DFT results

At the r²SCAN+rVV10 level, LiInOF₂ in Pnma shows a density of 4.73 g/cm³, an energy above competing phases of 80 meV/atom and a cohesive energy of 4.39 eV/atom.